Formula; Symmetry; Case; Functional; Remark; Result
RaPo; Fm-3m; -; DFT (PBEsol); -; "mean electronic relative permittivity 6.936; long-wavelength refractive index (mean over directions) 2.634; birefringence (extraordinary less ordinary index) 0.000"
Sc2SeS; P63/mmc; Br substituting for Se, 1 in 8; rev-vdW-DF2; doubtful: it includes the strain energy of another functional's geometry; substitution energy 1.01 eV
pyrochlore In2Si2O7; -; Fe_In defect, 1 in 8; r2SCAN+rVV10; -; "net spin moment of the cell 5 μB; largest spin moment on one atom 3.971 μB"
ordered YIn0.5Al0.5N2; Pm, No. 6; Pb_Al defect, 1 in 4; MACE-MPA-0 (machine-learned potential); -; substitution energy 2.93 eV